Calculated properties

zinc-blende indium phosphide, S_P-V_In complex, charge 0, spin 1, about Cs symmetry, nucleus: P with 4 In at 2.56 to 2.57 Å, 4.07 Å from the atom with the most spin, mean of 2 alike by HSE06 (remark: the ground state is unsure; the isotropic part lacks core polarization) => weakest principal phosphorus-31 hyperfine coupling 8.69 MHz, ³¹P A-tensor principal component of second-largest magnitude 9.06 MHz, ³¹P principal hyperfine coupling constant (largest in magnitude) 32.6 MHz